DFT results

compound; space group; system; method; remark; result
reaction Mo(CH3NCH2)* → Mo* + CH3NCH2* on Si-terminated hexagonal MoSi2(10-11); -; -; r²SCAN+rVV10//rev-vdW-DF2; "the same calculation in rev-vdW-DF2 missed its lab check; the surface itself rearranges"; activation energy (E_a) relative to the adsorbed reactant state 1.27 eV
H/Si(100)-(2×1) with H-Si-Si-H dimers; -; etch step (*Si)2(*SiH)SiCl + H2O(g) → (*Si)2SiCl(OH) + *SiH2 (H2O breaking the Si-Si dimer bond), 1.18 nm² surface cell; HSE06-D3(BJ)//r²SCAN+rVV10; not checked against measurements; "energy change on adsorption of the intact reactant (negative if bound) -0.21 eV; ΔE (separated reactants → product) -0.76 eV"
gas-phase reaction HfI4 + Si(NH2)(OSiH3)3 → Hf(NH2)I3 + SiI(OSiH3)3; -; "second reactant: a molecular model of an amino group on oxide; surface modeled: silicon oxynitride"; PW6B95-D3(BJ)//ωB97X-D3(BJ); "not checked against measurements; the saddle lies below the separated products; another of the model's groups binds in the highest saddle, which may lie too low"; 298 K activation enthalpy for the singlet channel measured from the separated-reactant asymptote 1.1 kJ/mol
O(2×2)/Ru(0001) surface with hcp-site O at 1/4 ML coverage; -; "P atom (in PH2; bonded to 2 H, and to 3 Ru of the surface) of reacted PH3 (split into PH2 (on Ru) and H (on Ru)), coverage 0.99 × 10¹⁴ cm⁻²"; r²SCAN ΔSCF on r²SCAN+rVV10 geometries; "its lab check passed, but had no case like this; other products may be lower"; P 2p3/2 binding energy (referenced to the Fermi level, calibrated to one measured line) 129.50 eV
a-In–Ga–Zn–O with cation ratio In:Ga:Zn = 3:1:2; -; "O atom (bonded to 2 In and 2 Zn; 3.52 Å from the defect) at an O vacancy holding one H (charge -1; as H on metal; the missing O was bonded to 3 In; nearest metals In at 1.5 Å, In at 2.2 Å, Ga at 2.5 Å, In at 2.7 Å and In at 3.5 Å)"; r2SCAN meta-GGA; "such values missed their lab check; a learned potential made the glass; it may ionize in a larger cell; metals trap two of the electrons, and in HSE06 such forms are almost never as stable as charge +1; includes a lasting rearrangement of the glass"; "NQCC C_Q for ¹⁷O 2.56 MHz; quadrupolar asymmetry parameter η_Q 0.10"
OH-terminated amorphous SiO2 (4.1 OH nm⁻²); -; "reaction O-H* + ZrCp(NMe2)3 → O-Zr(C5H5)(NMe2)2* + HNMe2 (with further changes of bonds; ZrCp(NMe2)3 = (cyclopentadienyl)tris(dimethylamido)zirconium), 1.45 nm² surface unit cell, gas-phase pressure of 10 Pa"; transition-state theory on optB88-vdW//r²SCAN+rVV10; "r2SCAN+rVV10 missed its lab check on sticking probabilities; an upper limit; no saddle was found; one patch of a glass that a learned potential made; other bonds change too; the slab has a lower form"; "log10(net TOF / s⁻¹) at 150 °C, without competing reactions 4.2; log10(net TOF / s⁻¹) at 250 °C, without competing reactions 4.1; log10(net TOF / s⁻¹) at 350 °C, without competing reactions 4.1; log10(net TOF / s⁻¹) at 450 °C, without competing reactions 4.1"
the aqueous cleavage of the Si-O bond of SiF3-OPO(OH)2 (a cluster model of phosphosilicate glass) by water (helped by H3PO4); -; 3 further explicit waters, etchant at 1 mol/L, associative path; ωB97M-V/C-PCM//B3LYP-D4; this method missed its lab check; relative Gibbs energy of the post-reaction complex (25 °C, separated reactants as zero) -17.0 kJ/mol
substrate-free HfO2 film 5 cation layers thick, cut parallel to the (110) plane of the cubic Fm-3m crystal; -; adsorbate-free, no symmetry breaking allowed; HSE06 on r²SCAN+rVV10 geometries; "this method missed its lab check; keeps its phase only while its symmetry is held; the k-mesh can miss a band edge"; ionisation energy from the bulk band edge (mean of both faces) 6.23 eV
a-InGaZnO4 cooled at a rate of 270 × 10¹² K/s; -; "O atom (bonded to 2 Ga and 2 Zn; 2.52 Å from the defect) at interstitial H (charge -1; as H on metal; nearest metals Ga at 1.7 Å, In at 2.3 Å, Ga at 2.5 Å, Ga at 2.6 Å and Zn at 3.1 Å)"; HSE06 on r²SCAN geometries; "such values missed their lab check; a learned potential made the glass; usually not the lowest form at this charge"; NQCC C_Q for ¹⁷O 3.88 MHz
interstitial H in amorphous In-Ga oxide (In:Ga = 2:1); -; 180-atom sample no. 1; HISS; "a learned potential made the glass; the activation energy is too high, to judge by measurements"; minimax barrier for long-range diffusion starting at the lowest-energy site, charge state +1 1.29 eV
the gas-phase reaction Ir(hfac)(C2H4)2 + H2 → IrH(C2H4)2 + Hhfac; -; hfac: hexafluoroacetylacetonato; transition-state theory on ωB97M(2)//PBE0-D3(BJ); "not checked against measurements; the saddle lies below the separated products; oxidative addition wasn't searched"; "log10 of the effective first-order rate constant in s⁻¹ for 100 Pa of coreactant at 200 °C -8.0; log10 of the effective first-order rate constant in s⁻¹ for 100 Pa of coreactant at 300 °C -5.8; log10 of the effective first-order rate constant in s⁻¹ for 100 Pa of coreactant at 400 °C -4.3"
Cl-substituted SnO2 (P42/mnm, O-site dopant fraction x = 3.12%, N_Cl = 1.7×10²¹ cm⁻³); -; ordered neutral dopants, lattice constants fixed at pristine r2SCAN values, dopant site symmetry mm2, SOC neglected; LAK on r²SCAN geometries; "not checked against measurements; another form is close in energy, and other methods may prefer it"; "band velocity at E_F normalised to the undoped value after correction for band folding by the dopant array 0.97; Fermi-surface spectral weight of the unfolded band 96 %; Cl contribution to the band at the Fermi level 1.8 %; band weight on replaced host atom (undoped, at FS) 1.4 %"
bcc-W(110)/RuAl(110) (CsCl structure) heterointerface; -; stack order bottom → top, 11:6 coincidence-lattice match, strained by at most 0.9%, twist angle 9° between consecutive crystals' close-packed rows; PBEsol + Landauer transport; "the same calculation in r2SCAN missed its lab check on sharp joins of pure metals; an idealized interface"; "AR 1.44 fΩ m²; 1 − T̄ for electrons incident from the lower W (T̄ = mean transmission probability) 52.9 %; mean R for electrons entering the interface from the upper RuAl 68.9 %; specific Landauer conductance (per unit area) 0.4235 ×10¹⁵ S/m²"
gas-phase reaction AlH2(EtCp) → AlH2(cyclo[C(CH2)CHCHCHCH]) + CH3; -; -; ωB97M(2)//PBE0-D3(BJ); not checked against measurements; 298 K enthalpy of reaction 328.7 kJ/mol
a-InGaO (In:Ga = 1:1); -; O atom (neighbours Ga at 1.81 Å (which has 4 O), In at 2.11 Å (6 O), In at 2.16 Å (6 O)), quenched sample #2, defects: none, rearranged to lower energy, broadening: 1 eV, energy calibration: measured ZnO peak; LAK with a full core hole on r²SCAN geometries; "such values missed their lab check; a learned potential made the glass"; "O K-edge absorption threshold (taken at a cross-section of 0.25 Mb) 531.64 eV; E_centroid (O K-edge XAS, 528–548 eV) 538.29 eV; energy of the 1st of 2 peaks in the oxygen K-edge X-ray absorption spectrum 533.8 eV; energy of the 2nd of 2 peaks in the O K-edge XANES 539.3 eV"
gaseous ReO(OMe); -; name: methoxooxorhenium; ωB97M-V//ωB97X-D3(BJ); not checked against measurements; "vertical IE 8.31 eV; adiabatic ionisation potential (AIP) 8.21 eV; vertical EA 1.39 eV; adiabatic electron affinity EA_ad 1.62 eV; vertical detachment energy of the anion 1.80 eV"
GaN; -; W replacing Ga, q = +3, without phonon-carrier scattering, orientational average; PBEsol (partly with r²SCAN force constants) + T-matrix and Boltzmann transport; "the same calculation in r2SCAN missed its lab check on dopants that give free carriers; the defect's scattering is probably a little low; from a small supercell, whose images affect the defect strongly"; "300 K lattice thermal conductivity at a defect density of 1E17 cm-3 224 W/(m K); phononic thermal conductivity at 300 K with 1 × 10¹⁸ defects per cubic centimeter 216 W/(m K); lattice thermal conductivity (LTC) with 1 × 10^19 defects/cm^3 at T = 300 K 172 W/(m K); κ_L at 300 K with 1 × 10²⁰ defects/cm³ 83.9 W/(m K); phononic thermal conductivity at 300 K with 1 × 10²¹ defects per cubic centimetre 29.4 W/(m K)"
V_O filled by one H in amorphous Ga-Zn-O, Ga:Zn = 1:5; -; -1 charge state, H–Zn bond lengths 1.63 Å and 1.65 Å, shortest H···O distance 2.75 Å; r2SCAN meta-GGA; "a learned potential made the glass; this method's wavenumbers just missed their lab check"; "maximum harmonic vibrational wavenumber of H 1762 cm^-1; q_Bader(H) -0.45 e"
reactant complex of the gas-phase abstraction Cu(iPr-amd) + H → Cu(CH3CH(CH3)NC(CH3)NC(CH3)CH3) + H2; -; "doublet; iPr-amd: N,N'-diisopropylacetamidinate"; ωB97M-V//ωB97X-D3(BJ); not checked against measurements; relative enthalpy ΔH at 298 K (isolated reactants taken as zero) -182.9 kJ/mol
gaseous Mo(MeCp)⁻; -; septet, anion of: (methylcyclopentadienyl)molybdenum; r²SCAN-D4//ωB97X-D3(BJ); -; electronic energy of the triplet relative to the septet 0.77 eV
the gas-phase dissociation AlCl(NHMe) → Al(NHMe) + Cl; -; -; PBE0-D3(BJ)//ωB97X-D3(BJ); not checked against measurements; bond cleavage energy at 0 K 3.45 eV
one Sc atom on freestanding graphene with a single C vacancy surrounded by 3 substitutional N atoms in place of its rim atoms; -; -; r²SCAN+rVV10; "this method missed its lab check; an electronic state is unsure"; "adsorption energy at the most stable site, relative to the isolated atom (positive = bound) 6.31 eV; relative energy of the deepest site (zero: Sc atom in its bulk) -2.11 eV; energy at the most stable site relative to an adatom on the pristine sheet -4.75 eV"
bare Ir(111) surface; -; "C atom (in CH3; bonded to 3 H, and to Ir of the surface) of the adsorbed product of the step Pt(MeCp)Me3 → Pt(MeCp)Me2* + Me*, coverage 0.98 × 10¹⁴ cm⁻²"; PBEsol ΔSCF on r²SCAN+rVV10 geometries; "not checked against measurements; the product may have lower forms"; core-level C 1s binding-energy shift (relative to C bonded to 3 H and C in gaseous Pt(MeCp)Me3, after adding the adsorbate-free surface's work function) -2.21 eV
gaseous Nb(OH)2⁺; -; triplet, cation of: dihydroxoniobium; B2GP-PLYP-D3(BJ)//ωB97X-D3(BJ); the singlet is spin-contaminated, so the true gap is probably about twice this; singlet energy relative to the triplet (without ZPE) 0.24 eV
amorphous In-Ga-Zn oxide (In:Ga:Zn = 1:4:1); -; "O atom (bonded to 3 Ga; 3.75 Å from the defect) at interstitial H (charge +1; as a hydroxyl; nearest metals Ga at 2.5 Å, Ga at 2.5 Å, Ga at 2.7 Å, Ga at 2.7 Å and Ga at 2.8 Å)"; HSE06 on r²SCAN geometries; "such values missed their lab check; a learned potential made the glass"; NQCC C_Q for ¹⁷O 4.77 MHz
intermediate in the aqueous cleavage of the Si-O bond of Si(C2H5)(OH)2-OSiH3 (a cluster model of a low-k film or a silane's monolayer) by F⁻; -; "3 further explicit waters, etchant at 1 mol/L, associative path; at this point: adduct"; ωB97M-V/SMD//B3LYP-D4; -; "Wiberg bond order between the central Si and the leaving O 0.57; IAO partial charge of the central Si 1.79 e; charge of the departing O atom in the intrinsic atomic orbital basis -1.04 e; Wiberg bond index (WBI) for the new Si-F bond 0.39"
the reaction CH3CH(CH3)CH3* → CH3CH(CH2)CH3* + H* on Al-terminated Al3Ta(110); -; -; harmonic transition-state theory on RPBE//rev-vdW-DF2; the reactant is unbound in this method, so this means little; "lg(k_fwd/s⁻¹) at 200 °C -5.6; lg(k_fwd/s⁻¹) at 300 °C -2.5; lg(k_fwd/s⁻¹) at 400 °C -0.3"
gamma-TiAl; P4/mmm; r2SCAN structure; LAK + Boltzmann transport with a constant mean free path; not checked against measurements; "transverse ordinary magnetoresistance Δρ/ρ_0 (three-axis mean, B × mean free path = 100 T·nm) 0.63 %; transverse ordinary magnetoresistance Δρ/ρ_0 (three-axis mean, B × mean free path = 1000 T·nm) 19 %; longitudinal orbital magnetoresistance Δρ/ρ at Bℓ = 100 T nm, averaged over three axes 0.36 %; longitudinal orbital magnetoresistance Δρ/ρ at Bℓ = 1000 T nm, averaged over three axes 11 %"
amorphous Si3N4 with surface densities of 4.3 NH2 and 4.3 NH per nm²; -; reaction NH2* + Si(OH)(OtBu)3 → C12H27O4Si* + NH3 (Si(OH)(OtBu)3 = tris(tert-butoxy)(hydroxy)silane), 1.16 nm² supercell; ωB97M-V//r²SCAN+rVV10; "not checked against measurements; its edge-sharing tetrahedra may be unusually reactive; one patch of a glass that a learned potential made; the slab has a lower form"; "reaction energy from the separated reactants to the separated products -1.70 eV; overall energy change from isolated reactants to isolated products (with annealing of the surface) -1.93 eV"
cubic diamond (C); -; Rh on a lattice site, q = +1, without phonon-carrier scattering; r²SCAN + T-matrix and Boltzmann transport; this method missed its lab check on dopants that give free carriers; "defect concentration giving Δκ_L/κ_L,0 = −10% at 300 K 1.5e+18 cm⁻³; defect concentration giving Δκ_L/κ_L,0 = −50% at 300 K 2.3e+19 cm⁻³"
a-In–Ga–Zn–O with cation ratio In:Ga:Zn = 4:2:3; -; "In atom (bonded to 5 O; 3.74 Å from the defect) at interstitial H (charge -1; as H on metal; nearest metals In at 1.7 Å, In at 2.4 Å, In at 3.1 Å, Zn at 3.3 Å and Zn at 3.6 Å)"; HSE06 on r²SCAN geometries; "such values missed their lab check, which had only other elements; a learned potential made the glass; usually not the lowest form at this charge"; QCC C_Q for In-115 116 MHz
Σ51 (117)[1-10] symmetric tilt grain boundary in diamond-cubic Ge; -; -; r2SCAN meta-GGA; "not checked against measurements; may not be converged; may depend on the cell's size"; W_sep (work of separation) 1.78 J m-2